r2SCAN+D3(BJ) run on Bi4Te3Se3, two-dimensional structure, +2.25% equibiaxial in-plane strain finished: electron affinity = 5.05 eV
PBEsol run on tetragonal LaGaCuS4 (space group I4mm), under 15 GPa finished: lattice constant a = 3.862 Å, lattice constant c = 15.43 Å, density = 5.780 g/cm³, mean distance to the nearest neighbour = 2.393 Å, mean distance from the Ga site to its 9 nearest neighbours = 2.759 Å
r2SCAN run on orthorhombic GeSc2SeTe3 (space group Imm2) finished: density = 5.280 g/cm³, mean distance to the nearest neighbour = 2.793 Å, lattice constant a = 5.773 Å, lattice constant b = 5.817 Å, lattice constant c = 11.69 Å, mean distance from the Sc site to its first shell of neighbours = 2.878 Å
HSE06 run on monoclinic HfTi2VO8 (space group Pm) finished: magnetic moment = 0.08 μB/atom
RPBE run on hexagonal Nb3NiSe6 (space group P6_322) (remark: not the ground state) finished: magnetic moment = 0.14 μB/atom
HSE06 run on orthorhombic B4Al2P5As (space group Pmm2) finished: computed band gap = 0.56 eV
PET-OMAD-S (machine-learned potential) run on trigonal GaAlNP (space group P3m1) finished: volume = 15.5 Å³/atom
PET-MAD-S 1.6 (machine-learned potential) run on CoNiAs2 (space group P-3m1), -2.4% uniaxial strain along [11-20], other dimensions held finished: energy relative to the unstrained cell = 6.042 meV/atom, uniaxial stress, positive in tension = -5.850 GPa
PET-OMat-S (machine-learned potential) run on MoCoNi (space group P3m1) (remark: without LO-TO splitting) finished: highest zone-center phonon = 250 cm-1
PBE run on glaserite-type K3NaCr2O8, uniaxial [0001] strain of -1% finished: lattice constant a = 5.962 Å, lattice constant c = 7.548 Å, density = 2.660 g/cm³, mean distance to the nearest neighbour = 1.935 Å, shortest distance from Na to its first shell of neighbours = 2.396 Å, longest distance from Na to its first shell of neighbours = 2.396 Å [measured: unstrained K3NaCr2O8 (P-3m1): a = 5.858, c = 7.523 Å; unstrained K3NaCr2O8 (hexagonal, P-3m1): density 2.767 g/cm³]
PBEsol run on NbMoS3Se, two-dimensional structure, -1% equibiaxial in-plane strain finished: density of states within about 0.2 eV of the Fermi level = 0.621 states/eV per atom, energy relative to the unstrained cell = 3.144 meV/atom, mean in-plane stress, positive in tension = -1.498 N/m
r2SCAN0 run on spinel Ge3N4, +0.75% isotropic strain within the (001) plane finished: computed smallest direct gap = 4.324 eV
PBE run on InScN2 (space group P3m1), on the lattice of InGaN2 finished: hole mass (harmonic mean over directions) = 0.495 m_e
GW (G0W0@PBE) run on monoclinic In2GeSiO7 (space group Cm), +3.6% isotropic strain within the (001) plane finished: computed band gap = 3.92 eV
PET-MAD-S 1.6+D3(BJ) (machine-learned potential) run on H (space group I4/mmm), +2.4% uniaxial strain along [001], other dimensions held finished: energy relative to the unstrained cell = 0.165 meV/atom, uniaxial stress, positive in tension = 0.107 GPa
PBE+U run on NaCo2F7 (space group C2/c) finished: volume = 12.6 Å³/atom
PBEsol run on AgAlS2 (space group P3m1), +1% uniaxial strain along [1-100] (remark: doubtful) finished: hole mass (harmonic mean over directions) = 0.707 m_e
PET-OMat-S (machine-learned potential) run on cubic KTaO3, uniaxial [111] strain of -4.5% finished: energy relative to the unstrained cell = 21.39 meV/atom, uniaxial stress, positive in tension = -11.67 GPa
optB88-vdW run on trigonal InGa2PAs2 (space group P3m1) finished: formation energy = -0.27 eV/atom
CHGNet 0.3.0+D3(BJ) (machine-learned potential) run on GaS, two-dimensional structure, at the lattice parameters of GaSe finished: lowest optical phonon at the zone centre (negative if imaginary) = -28.61 cm⁻¹
PBE0 run on orthorhombic Pb2SbNbO6 (space group Amm2) finished: computed band gap = 3.60 eV
LDA run on trigonal Hf3Nb3C4 (space group P3m1), at the lattice parameters of Ti3Nb3C4 finished: density of states within about 0.2 eV of the Fermi level = 0.440 states/eV per atom
MACE-MPA-0 (machine-learned potential) run on trigonal Mo2Al2CN3 (space group P3m1) (remark: without LO-TO splitting) finished: highest zone-center phonon = 614 cm-1
LDA run on rutile GeO2 (space group P42/mnm), -1% uniaxial strain along [100] finished: energy relative to the unstrained cell = 0.448 meV/atom, uniaxial stress, positive in tension = -1.672 GPa